| Compound | Symmetry | System | Method | Remark | Result |
|---|---|---|---|---|---|
| reaction CH2CH* → CH2* + CH* on Si/Ti-terminated C54-TiSi2(131) (axes a < b < c) | - | - | harmonic transition-state theory on optB88-vdW//rev-vdW-DF2 | the same calculation in rev-vdW-DF2 missed its lab check on barriers | decadic logarithm of the forward rate coefficient in s⁻¹ at 200 °C 0.2; decadic logarithm of the forward rate coefficient in s⁻¹ at 300 °C 2.4; decadic logarithm of the forward rate coefficient in s⁻¹ at 400 °C 4.0; log10 k_b (s⁻¹ per site, unit coverages) at 300 °C 0.6 |
| amorphous indium-zinc oxide (1:1 In:Zn) | - | O atom (bonded to 2 In and 2 Zn; 3.30 Å from the defect) (the higher in coupling of 2 such) at interstitial H (charge -1; as a hydroxyl; nearest metals In at 2.3 Å, In at 2.7 Å, Zn at 2.8 Å, In at 2.8 Å and Zn at 3.0 Å) | DFT (r2SCAN) | such values missed their lab check; a learned potential made the glass; it may ionize in a larger cell; metals trap two of the electrons, and in HSE06 such forms are almost never as stable as charge +1; includes a lasting rearrangement of the glass | C_Q(¹⁷O) 2.38 MHz; EFG asymmetry parameter η 0.54 |
| Si(111) with one H on each top Si atom | - | etch step (*Si)SiF3 + HF(g) → *SiH + SiF4(g) (HF breaking the last Si-Si back bond), 1.15 nm² cell | transition-state theory on rev-vdW-DF2//r2SCAN+rVV10 | r2SCAN+rVV10 missed its lab check on barriers | log10 of the rate per empty site in s⁻¹ for gas-phase reactant at 1 Torr crossing the barrier at 25 °C -17.4; log10 of the rate per empty site in s⁻¹ for gas-phase reactant at 1 Torr crossing the barrier at 250 °C -8.9; log10 of the rate per empty site in s⁻¹ for gas-phase reactant at 1 Torr crossing the barrier at 600 °C -4.3; log10 of the surface reaction rate constant in s⁻¹ at 25 °C, from the adsorbed state -11.0; log10 of the surface reaction rate constant in s⁻¹ at 250 °C, from the adsorbed state -1.5 |
| 180° DW on (010) in o-Hf₀.₉₂₉La₀.₀₃₆Ta₀.₀₃₆O₂ (Pca21) | - | with the tetragonal pattern reversed and the polar layers in register, which is locally Pbca, one random arrangement of 168 sites | r2SCAN+rVV10 | not checked against measurements | σ_DW -58 mJ/m² |
| tantalum | Im3̄m | 1/2⟨111⟩ edge dislocation with an O interstitial, Burgers vector 1/2⟨111⟩, line along ⟨112⟩, glide plane (110), one defect per 8.0 Å of line | r2SCAN on PBEsol geometries | this method missed its lab check; may be wrong, to judge by measurements | binding energy to the dislocation (positive = attractive) 0.21 eV |
| methylated amorphous SiO2 (a model of SiOCH), with 2.8 Si-CH3 and 1.4 OH per nm², carrying the product of O-H* + Ru(C6H6)(chd) → O-Ru(C6H6)(chd·H)* | - | reaction Ru(C6H6)(chd·H)* + H2 → RuH(C6H6)(chd·H)* + H* (with that H on an atom that held the fragment), 1.45 nm² cell, gas at 10 Pa | transition-state theory on rev-vdW-DF2//r2SCAN+rVV10 | not checked against measurements; a by-product's leaving isn't counted; a lower path may exist; a product has no bond to the surface, and might desorb; one patch of a glass that a learned potential made; other bonds change too; the product can fall back, so it assumes a further step that takes 1 s; the slab may have a lower form; with estimated vibrations | log10(net TOF / s⁻¹) at 150 °C, without competing reactions -12.0; log10(net TOF / s⁻¹) at 250 °C, without competing reactions -9.2; log10(net TOF / s⁻¹) at 350 °C, without competing reactions -8.2; log10(net TOF / s⁻¹) at 450 °C, without competing reactions -8.6 |
| Mo | Im-3m | Pd on Mo's site at the top of the slip by 1/2[11-1] on (112) | RPBE on r2SCAN geometries | not checked against measurements | E_seg at the site nearest the fault plane, negative for binding -0.961 eV |
| reaction Ru(C6H6)(tmm)(g) + 11/2 O2(g) → Ru(s) + C6H6(g) + 4 CO2(g) + 3 H2O(g) | - | tmm: trimethylenemethane | optB88-vdW//rev-vdW-DF2 | this method missed its lab check, putting depositions too far uphill | electronic reaction energy ΔE_r -24.68 eV; reaction free energy at 200 °C with each gas at 1 bar -25.44 eV; reaction free energy at 300 °C with each gas at 1 bar -25.63 eV; reaction free energy at 400 °C with each gas at 1 bar -25.82 eV |
| Si₂Cl₆ on the Si-terminated tetragonal MoSi₂(112) surface at an initial O coverage of 9.7 atoms/nm² | - | 1.24 nm² cell | RPBE//rev-vdW-DF2 | the same calculation in rev-vdW-DF2 missed its lab check on clean surfaces; the surface itself rearranges; the layer rearranges into a lower form than its reference; the search may have missed a lower arrangement of the layer; may include a further rebuilding of the surface | ΔE_ads (negative for stable adsorption) 0.43 eV; adsorption energy difference from the bare surface (positive if weaker) 0.05 eV |
| Sb replacing B next to a vacant N site in a free-standing h-BN monolayer | - | - | hybrid DFT (HSE06) | depends on the cell's size; a lower bound, as the guest's own compounds aren't counted; not checked against measurements | E_form (neutral, B-rich, solid Sb reservoir) 6.45 eV; E_form (neutral, N-rich, solid Sb reservoir) 6.45 eV |
| isolated Ne⁰–Rb⁰ atom pair | - | lowest electronic state found, relative to the separate atoms | scalar-relativistic CCSD(T) | not checked against measurements | two-body interaction energy at 3 Å separation 0.086 eV |
| gas-phase dissociation SH(NEtMe) → S(NEtMe) + H | - | - | B2GP-PLYP-D3(BJ)//ωB97X-D3(BJ) | not checked against measurements | bond cleavage energy at 0 K 2.79 eV |
| CH3CH2CHC adsorbed on Si-terminated ZrSi2(021) (axes c < a < b) | - | - | rev-vdW-DF2 | this method missed its lab check | formation energy with CH₄(g) and H₂(g) as reference states 3.16 eV |
| isolated Ti⁰–Mn⁰ atom pair | - | lowest electronic state found, spin-unrestricted | scalar-relativistic MP2 | unlike r2SCAN's | net number of unpaired electrons at 0.25 Å 3 |
| O atom loss from gaseous TeOF to form TeF | - | - | CCSD(T)//ωB97X-D3(BJ) | not checked against measurements | bond cleavage energy at 0 K 3.93 eV |
| gas-phase formation of ScCl₂I and AlClI₂ from ScCl₃ and AlI₃ via ligand exchange | - | - | ωB97M-V//ωB97X-D3(BJ) | not checked against measurements | molar reaction enthalpy Δ_rH at T = 298 K 1.4 kJ/mol; Gibbs free energy of reaction at 100 °C and 1 bar -5.7 kJ/mol; Gibbs free energy of reaction at 200 °C and 1 bar -7.6 kJ/mol; Gibbs free energy of reaction at 300 °C and 1 bar -9.6 kJ/mol; Gibbs free energy of reaction at 400 °C and 1 bar -11.6 kJ/mol |